First-principles data

Crystal	Space group	Case	Functional	Remark	Result
CsMnBr3	P63/mmc	-	r²SCAN + SOC	-	orbital moments (spins along c, Mn) 0.013 μB; orbital moments (spins along a, Mn) 0.013 μB
rhombohedral LaAlO3(01-12) with a BaTe(100) overlayer	-	-	r²SCAN+rVV10	-	work of separation 0.64 J/m²; interface dipole 1.32 eV
CaLaIrGa	Amm2, no. 38	Mössbauer signal from 193Ir nuclei	r2SCAN	-	quadrupole splitting (Ir) -4.67 mm/s; field gradient Vzz (Ir) -28.4 ×10²¹ V/m²; field gradient's asymmetry (Ir) 0.65
Tl2TcI2Cl4	C2/m, no. 12	-	r²SCAN + SOC	-	orbital moments (spins along [−0.13 −0.23 1], Tc) 0.046 μB; orbital moments (spins along [−0.13 −0.23 1], Cl) 0.002 μB; orbital moments (spins along [−0.02 1 0.18], Tc) 0.044 μB; orbital moments (spins along [−0.02 1 0.18], Cl) 0.002 μB
Ca3Ir2Si3	Pnma	-	r2SCAN	-	field gradient Vzz (Ir) 10.4 ×10²¹ V/m²; field gradient's asymmetry (Ir) 0.82; quadrupole coupling size (Ir) 205 MHz; highest NQR line (Ir) 114 MHz
BaPdS2	Cmcm, no. 63	-	GW (G0W0 from r²SCAN)	-	calculated band gap 1.19 eV
La2Ni2Ag	P4/mbm, no. 127	-	r2SCAN	-	universal anisotropy index 2.7
NaBr2Cl6	C2/c, no. 15	-	r²SCAN+rVV10	-	energy above hull 85 meV/atom; cohesive energy 1.85 eV/atom; density 2.40 g/cm³
AgSnAsTe3	P21/m	holes	HSE06 + SOC	-	highest power factor over relaxation time (300 K) 22 ×10¹⁰ W/(m K² s); highest power factor over relaxation time (600 K) 36 ×10¹⁰ W/(m K² s); highest power factor over relaxation time (900 K) 47 ×10¹⁰ W/(m K² s)
Mn2Pd3O8	C2/m, no. 12	-	r2SCAN	-	Neel temperature 86 K; mean field temperature 135 K; Curie Weiss temperature -172 K; magnon bandwidth 14 meV; fastest magnon speed 7.1 km/s; slowest magnon speed 3.9 km/s
Nb(110) on GeSb2Te4(0001)	-	-	r²SCAN+rVV10 with HSE06 band edges	this method failed a lab check: a barrier's change between two metals on one substrate	electron barrier 0.00 eV; hole barrier 0.12 eV
ZnInGaO4	R3m, no. 160	Cr_Zn center, under the most favorable growth conditions for the defect	r²SCAN with HSE06 band edges	-	formation energy with Fermi level in mid gap -1.06 eV
LiMgIrO4	Imma, no. 74	Mössbauer signal from 193Ir nuclei	r2SCAN	-	quadrupole splitting (Ir) -0.84 mm/s; field gradient Vzz (Ir) -5.20 ×10²¹ V/m²; field gradient's asymmetry (Ir) 0.56
CuGeIrS4	Imma, no. 74	p-type transport	HSE06 + SOC	-	highest power factor over relaxation time (300 K) 13 ×10¹⁰ W/(m K² s); highest power factor over relaxation time (600 K) 30 ×10¹⁰ W/(m K² s); highest power factor over relaxation time (900 K) 41 ×10¹⁰ W/(m K² s)
bilayer of FeSe	-	-	r²SCAN+rVV10	this method failed a lab check: work of separation	work of separation 0.297 J/m²
PbSnTe2	R-3m, no. 166	V_Te center	HSE06	further charges may be stable	transition level above valence band (+2/0) 0.46 eV; transition level below conduction band (+2/0) 0.20 eV